First-principles data

* LaRu2SiAs in I4mm: DFT (r2SCAN) mean atomic volume 18.2 Å³ per atom
* ordered MgTe₀.₇₅S₀.₂₅ in Cm: DFT (r2SCAN) CBM effective mass 0.29 m_e
* K₂CsAsO₄(100) in I4̄2m, 12.7 Å thick: r²SCAN+D3(BJ) ionisation energy 5.49 eV
* Zn₃SSeTe in Imm2: rSCAN harmonic average of the effective mass of holes over crystal directions 0.290 m_e
* WFr₂OCl₅(100) in I4mm, 10.7 Å thick: DFT (PBEsol) theoretical band gap 0.00 eV
* NaAlSe2 in I-42d, neutral Al-on-Na antisite, 32-atom cell: hybrid DFT (HSE06) theoretical max. energy gap near E_F 1.730 eV, theoretical energy gap between occupied and unoccupied states 1.730 eV
* Y2CoMnO6 in P21/c, (010) surface, 11.1 Å film: hybrid DFT (HSE06) magnetization M 0.60 μB/atom
* CaMgAgAu4 in I-4m2: HSE12s theoretical band gap 0.00 eV
* InBi₃S₆ in Cmc2₁: DFT (r2SCAN) lattice parameter a 11.13 angstrom, b 13.78 angstrom, lattice constant c 6.684 angstrom
* Bi₂In₃Sr₂(100) in C2/m, 16.8 Å thick: MS1 density of states N(E) averaged over approximately E_F ± 0.2 eV 0.411 states/eV per atom
* Zn₉Zr₂Y in C2/m, sodium atom occupying a zirconium lattice site, 1 out of 6: DFT (PBEsol) substitutional energy 1.41 eV
* Sc4RhPd2Ga in R-3m: DFT (r2SCAN) density of states N(E) averaged over approximately E_F ± 0.4 eV 0.552 states/eV per atom